Q: What does r2SCAN give for Na4In2PSb [Amm2]?
A: The min. optical phonon freq. at Γ (imag. as negative) is -28.48 1/cm.